Calculated properties

With GGA-PBEsol, we obtain for YInO₃ in Pm, #6 an E_form of -2.58 eV atom⁻¹.
Calculations on CdFe₃O₄ in Fmmm, #69 with GGA-PBE (remark: not the ground state) yield an E_form of -0.88 eV atom⁻¹.
With r2SCAN+D4, we obtain for anti-CdCl2-type Cs₂O (remark: doubtful: it includes the strain energy of another functional's geometry) an E_form of -1.16 eV atom⁻¹. In the lab, it shows a formation enthalpy of -82.7 kcal/mol (298 K).
Calculations on Ba₂PbTi₃O₉ in P3m1, #156 with WC (remark: doubtful: it includes the strain energy of another functional's geometry) yield an E_form of -2.93 eV atom⁻¹.
Calculations on stephanite (Ag₅SbS₄) with SCAN (remark: doubtful: it includes the strain energy of another functional's geometry) yield an E_form of -0.16 eV atom⁻¹.
With GGA-PBE, we obtain for VRuO₄ in Cmmm, #65 an E_form of -1.69 eV atom⁻¹.
Calculations on NiIr3 in Pm-3m with GGA-PBE (remark: doubtful: it includes the strain energy of another functional's geometry) yield an E_form of 0.11 eV atom⁻¹.
With MACE-MPA-0 (machine-learned potential), we obtain for CdZnO₂ in Pm, #6 an E_form of -1.25 eV atom⁻¹.
Calculations on K₂AgInBr₆ in Fm-3m, #225 with SevenNet-l3i5 (machine-learned potential) yield an E_form of -1.18 eV atom⁻¹.
With GGA-PBE, we obtain for Hf₂SnPbSi₄O₁₆ in Imm2, #44 an E_form of -2.36 eV atom⁻¹.
Calculations on Ni₃Cu₃Sn₂ in Pm, #6 with WC (remark: doubtful: it includes the strain energy of another functional's geometry) yield an E_form of -0.07 eV atom⁻¹.
With LDA, we obtain for TiTaSi₄ in Pmma, #51 an E_form of -0.51 eV atom⁻¹.